Simulation summary

DFT-r2SCAN gives HgBe3S2Se2 in Pmm2, #25 (-1.6% (001) biaxial strain) a lowest optical phonon at the zone centre (negative if imaginary) of 23.81 cm⁻¹, a mean electronic relative permittivity of 6.369 and a long-wavelength refractive index (mean over directions) of 2.524.
DFT-PBEsol predicts that ZrWCoSi2 in I-4m2, #119 has a net moment of 0.24 μB per atom.
DFT-HSE06 gives VPd in Pmma, #51 a calculated band gap of 0.00 eV.
r2SCAN+D3(BJ)-ATM predicts that Be2ScWS3O3 in P1, #1 has a volume of 13.2 Å³ per atom.
DFT-r2SCAN predicts that CsAg5Bi2 in P3m1, #156 has a density of states within about 0.2 eV of the Fermi level of 0.330 states/eV per atom.
DFT-r2SCAN predicts that MgWRh2 in P4/mmm, #123 (remark: without LO-TO splitting) has a top optical phonon of 291 cm⁻¹.
DFT-PBEsol predicts that B5N4P in I-4, #82 (uniaxially strained by +0.8% along [001]) has an energy relative to the unstrained cell of 0.730 meV/atom and a uniaxial stress, positive in tension of 4.507 GPa.
DFT-PBEsol gives BaIr2Cd in R-3m, #166 (remark: without LO-TO splitting) a top optical phonon of 222 cm⁻¹.
DFT-r2SCAN predicts that TiNb3B4 in Cm, #8 (remark: without LO-TO splitting) has a top optical phonon of 658 cm⁻¹.
mBEEF predicts that bismuth oxysulfide in Pnnm, #58 (under an applied pressure of 12 GPa) has a calculated band gap of 1.03 eV.
DFT-r2SCAN gives ordered CaPd2Si0.5Ge0.5As in Amm2, #38 a volume of 18.4 Å³ per atom.
AM05 gives Be2PN3 in Cmc21, #36 (under an applied pressure of 10 GPa) a calculated band gap of 4.72 eV.
DFT-r2SCAN predicts that HfNbF6 in Fm-3m, #225 (remark: doubtful: a missing or small moment may come from starting with too little spin, or none) has a density of states within about 0.2 eV of the Fermi level of 1.351 states/eV per atom.
PET-OMAD-S+D3(BJ) (machine-learned potential) predicts that GaBP2 in P3m1, #156 has an energy of formation of -0.17 eV per atom.
DFT (LDA) predicts that Si2SeS2 in Cc, #9 has a mean electron mass of 1.28 electron masses.
DFT-r2SCAN gives CuTl2PS2 in I-4m2, #119 an energy of formation of -0.16 eV per atom.